[HSE06] BaIrSnGe in P4/nmm, Rh substituting for Ir, 1 in 8: density of states within about 0.4 eV of the Fermi level = 0.325 states/eV per atom
[PBEsol] CuAlGe in F-43m: lowest optical phonon at the zone centre (negative if imaginary) = 194.9 cm⁻¹